Simulation summary

4H-germanium(0001), 20.0 Å thick hydrogen-passivated film; HSEsol; calculated lowest direct band-gap energy E_dir 0.564 eV
TiMoSi2 (space group Pmn21), (100) surface, 7.9 Å film; WC (remark: doubtful: it includes the strain energy of another functional's geometry); surface energy per unit area 2.1 J/m^2
YNi, (001) surface slab, ~11 Å thick, outermost Ni replaced by Al; PBEsol; average nearest-neighbour interatomic distance 2.624 Å; thickness between the outermost atoms 10.03 Å; nearest-neighbour separation between a substitutional atom and the host film 2.422 Å
Al5PAs4 (space group I-4); PBEsol (remark: doubtful); electron effective mass 0.31 mₑ
SnO2 (tin(IV) oxide) (space group P3_121), (0001) surface, 6.3 Å thin film; HSE06@PBE; calculated electronic band gap 2.9 eV [experimental value: SnO2 (phase not stated): band gap = 3.5 eV (approximate value, undoped n-type)]
InTe (indium(II) telluride) (space group P6_3/mmc), two-dimensional structure, 3L; PBE+D3(BJ); energy of cleavage 0.3 J/m^2
Al3P2As (space group Pmn21); PET-OMAD-S (machine-learned potential); shear modulus (VRH average) 40.26 GPa; E_Hill 103.0 GPa
HfZrN2Cl2, neutral N vacancy (next to 3 Hf and 1 Zr) in a sheet, 24-atom cell, from the pure elements; SevenNet-0 (machine-learned potential); ΔEf 3.7 eV
hexagonal perovskite rubidium nickel trichloride, Li dopant on a Ni site (Li_Ni), site fraction 1/6; PBEsol; lattice parameter a 6.850 Å; lattice constant c 5.831 Å; average distance from the dopant site to its 6 nearest neighbors 2.510 Å; relative change in mean atomic volume -0.651 %
Ti3MoN2 (space group Imm2); r2SCAN; lattice parameter a 4.167 Å; cell length b 4.178 Å; lattice constant c 8.596 Å; ρ 5.937 g/cc; average nearest-neighbour interatomic distance 2.026 Å; shortest nearest-neighbor distance 1.982 Å
Na3BN2 (space group P2_1/c), neutral B vacancy (V_B), periodic cell with 24 atoms; r2SCAN; net spin magnetization integrated over the cell 0.999 μB
wurtzite magnesium telluride(11-20), 11.5 Å thin film; LDA (remark: doubtful: it includes the strain energy of another functional's geometry); surface energy per unit area 0.4 J/m^2